ZrSi (Cmmm) by r2SCAN → density 5.417 g/cm³, mean distance to the nearest neighbour 2.729 Å, lattice constant a 3.920 Å, lattice constant b 4.914 Å, lattice constant c 3.797 Å, mean distance from the Zr site to its 4 nearest neighbours 2.729 Å; vs measured: ZrSi (phase not stated): density = 5.56 g/cm³ (X-ray)
trigonal Y3Ti2AlO9 (P-3m1, #164) by PBE → volume 11.3 Å³ per atom